Simulation summary

| formula | symmetry | case | method | remark | result |
|---|---|---|---|---|---|
| Cu2CdHfSe4 | I-42m | under uniaxial strain of -0.5% in the [001] direction | optB88-vdW | - | theoretical Eg 0.9 eV |
| Ba5Mg | C2/m | - | HSE06 hybrid DFT | without LO-TO splitting | highest-frequency Γ mode without LO–TO splitting 152 cm^-1 |
| 6H-Ba3SrTa2O9 | - | +2.4% isotropic strain within the (0001) plane | HSE06 hybrid DFT | - | theoretical Eg 5.5 eV |
| NbWS2Se2 | Pm | +1.6% biaxial (001) strain at constant perpendicular cell length | rev-vdW-DF2 | - | electronic DOS in a window of about ±0.4 eV centered on the Fermi energy 0.392 states/eV per atom; strain energy 6.710 meV per atom; ⟨σ∥⟩ (tension positive) 3.459 GPa |